harmonic transition-state theory on optB88-vdW//rev-vdW-DF2 predicts that the reaction RhCp(CO)2* + O* → Rh(CO)2* + cyclo[CH(O)CHCHCHCH]* on Rh(211) precovered with 7.9 O per nm² (lateral cell area: 1.78 nm²) (remark: the same calculation in rev-vdW-DF2 missed its lab check on clean surfaces' barriers; the layer rearranges into a higher form than its reference, and a lower one may exist; an adsorbate's ring lies on the surface, and has nearly left its metal; may be too fast, as any rise to the separated fragments isn't counted) has a log10 of the forward rate coefficient in s⁻¹ per surface site at 200 °C, for unit coverages of the reactants of -1.1, a log10 of the forward rate coefficient in s⁻¹ per surface site at 300 °C, for unit coverages of the reactants of 1.4 and a log10 of the forward rate coefficient in s⁻¹ per surface site at 400 °C, for unit coverages of the reactants of 3.1.
harmonic transition-state theory on RPBE//rev-vdW-DF2 gives the reaction SiI2N(C(CH3)(NCH(CH3)2))(CH(CH3)2)* → SiIN(C(CH3)(NCH(CH3)2))(CH(CH3)2)* + I* on Ni/Si-terminated NiSi(010) (axes b < a < c) (remark: may include a sideways shift of the top layer, which this method favours) a log10 of the rate constant of the forward reaction in s⁻¹ at 200 °C of 12.8, a log10 of the rate constant of the forward reaction in s⁻¹ at 300 °C of 12.8 and a log10 of the rate constant of the forward reaction in s⁻¹ at 400 °C of 12.9.